## clean Si(001)-2×1, strained by +1.5% in its plane, reaction Si2H6(g) → Si2H5* + H* (dissociative adsorption) at the two atoms of one dimer (bare Si and bare Si), 2.44 nm² cell
HSE06-D3(BJ)//r²SCAN+rVV10 results
remark: not checked against measurements
adsorption energy before reaction (negative if bound): -0.82 eV
reaction energy (from the separated reactants to the product): -2.70 eV

## amorphous SiO2 presenting 1.4 free OH per nm², ligand transfer O* + Hhfac → O-H* + hfac*, which hands hfac to a top Si atom (originally bonded to 4 O), surface unit cell of 1.45 nm²
ωB97M-V//r²SCAN+rVV10 results
remark: not checked against measurements; one patch of a glass that a learned potential made; the site is in a strained three-membered ring; the surface is metastable, as it has a lower form
adsorption energy before reaction (negative if bound): -0.99 eV